DFT results

Task: estimate the DFT (PBEsol) result for SnAu₂Eu (Fm3̄m) (-1.2% biaxial strain parallel to (110)) (remark: doubtful).
Answer: density of states within about 0.2 eV of the Fermi level 1.034 states/eV per atom and spin polarisation near the Fermi level 66.28 %